Calculated properties

- partially Cl-substituted Si(110):H (one H per top Si atom, 0.8 H nm⁻² exchanged for Cl), removal of one surface atom as SiCl(g), 1.25 nm² supercell: r²SCAN+rVV10 (remark: not checked against measurements; an upper bound) lowest removal energy found among the sites, with any ligands supplied by the surface 5.72 eV
- initially pristine α-Al2O3(0001) after substitution of 2 Br for each of 5.1 O atoms per nm², removal of one surface atom as AlBr3(g), 1.37 nm² supercell: r²SCAN+rVV10 (remark: not checked against measurements; a rebuilt layer, which a real surface needn't reach; an upper bound) lowest removal energy found among the sites, with any ligands supplied by the surface 0.81 eV
- N/Cu(110) with 11.2 N atoms nm⁻² adsorbed on the originally clean surface, removal of one surface atom as Cu(g), 0.72 nm² supercell: RPBE//r²SCAN+rVV10 (remark: not checked against measurements; a rebuilt layer, which a real surface needn't reach; an upper bound) lowest removal energy found among the sites, with any ligands supplied by the surface 3.00 eV
- (100)-(2×1) Si0.5Ge0.5 with a single H on each dimer atom, after trading 6.5 H per nm² for Br, removal of one surface atom as GeBr4(g), 1.23 nm² supercell: rev-vdW-DF2//r²SCAN+rVV10 (remark: not checked against measurements; an upper bound; one random arrangement of the alloy) lowest removal energy found among the sites, with any ligands supplied by the surface 6.01 eV
- O/Al(110) with 4.4 O atoms nm⁻² adsorbed on the originally clean surface, removal of one surface atom as AlO(g), 0.90 nm² supercell: r²SCAN+rVV10 (remark: not checked against measurements; a rebuilt layer, which a real surface needn't reach; an upper bound) lowest removal energy found among the sites, with any ligands supplied by the surface 6.34 eV
- initially bare TiN(100), after replacing 8.4 N per nm² by 3 F each, removal of one surface atom as TiF(g), 0.71 nm² supercell: rev-vdW-DF2//r²SCAN+rVV10 (remark: not checked against measurements; a rebuilt layer, which a real surface needn't reach; an upper bound) lowest removal energy found among the sites, with any ligands supplied by the surface 4.69 eV
- hydroxylated monoclinic HfO2(-111), with 2.3 terminal OH and 2.3 bridging OH per nm², after adsorbing 6.1 HCl per nm², removal of one surface atom as HfCl4(g), 1.31 nm² cell: HSE06//r²SCAN+rVV10 (remark: not checked against measurements; an upper bound) lowest removal energy found among the sites, with any ligands supplied by the surface 4.40 eV
- pristine InP(110) after adsorption of 2.0 HBr/nm², removal of one surface atom as PBr3(g), 1.47 nm² supercell: rev-vdW-DF2//r²SCAN+rVV10 (remark: not checked against measurements; an upper bound) lowest removal energy found among the sites, with any ligands supplied by the surface 5.00 eV
- initially bare anatase TiO2(101) surface at an adsorbed HF coverage of 5.2 nm⁻², removal of one surface atom as H2O(g), 1.16 nm² supercell: rev-vdW-DF2//r²SCAN+rVV10 (remark: not checked against measurements; an upper bound) lowest removal energy found among the sites, with any ligands supplied by the surface 1.24 eV
- initially bare Ge(100), with buckled dimers (p(2×2)), after adsorbing 12.5 F per nm², removal of one surface atom as GeF(g), 1.28 nm² cell: r²SCAN+rVV10 (remark: not checked against measurements; a rebuilt layer, which a real surface needn't reach; an upper bound) lowest removal energy found among the sites, with any ligands supplied by the surface 4.30 eV
- hydroxylated β-Ga2O3(010) surface (5.8 terminal OH nm⁻², 5.8 bridging OH nm⁻²) after substitution of Cl for 5.8 OH nm⁻², removal of one surface atom as GaCl3(g), 1.37 nm² supercell: r²SCAN+rVV10 (remark: not checked against measurements; an upper bound) lowest removal energy found among the sites, with any ligands supplied by the surface 3.93 eV
- pristine AlN(10-10) after adsorption of 3.2 HCl/nm², removal of one surface atom as AlCl3(g), 0.93 nm² supercell: RPBE//r²SCAN+rVV10 (remark: not checked against measurements; an upper bound) lowest removal energy found among the sites, with any ligands supplied by the surface 5.75 eV
- restructured amorphous InGaZnO4 surface bearing OH groups following uptake of 6.9 HF per nm², removal of one surface atom as ZnF2(g), 1.16 nm² supercell: RPBE//r²SCAN+rVV10 (remark: not checked against measurements; a rebuilt layer, which a real surface needn't reach; an upper bound; one patch of a glass that a learned potential made) lowest removal energy found among the sites, with any ligands supplied by the surface 1.33 eV
- 4H-SiC(0001), with one H on each top Si atom, after adsorbing 6.1 H per nm², removal of one surface atom as SiH4(g), 0.98 nm² cell: HSE06//r²SCAN+rVV10 (remark: not checked against measurements; a rebuilt layer, which a real surface needn't reach; an upper bound; on the hexagonally stacked one of this polytype's two terraces) lowest removal energy found among the sites, with any ligands supplied by the surface 2.58 eV
- initially clean diamond(100)-(2×1) with symmetric dimers after adsorption of 23.7 F atoms per nm², removal of one surface atom as CF4(g), 1.01 nm² supercell: r²SCAN+rVV10 (remark: not checked against measurements; a rebuilt layer, which a real surface needn't reach; an upper bound; r2SCAN+rVV10's magnetism here may be an artefact) lowest removal energy found among the sites, with any ligands supplied by the surface 2.15 eV
- initially pristine wurtzite ZnO(10-10) with HCl adsorbed at 6.0 nm⁻², removal of one surface atom as ZnCl2(g), 1.34 nm² supercell: r²SCAN+rVV10 (remark: not checked against measurements; an upper bound) lowest removal energy found among the sites, with any ligands supplied by the surface 2.39 eV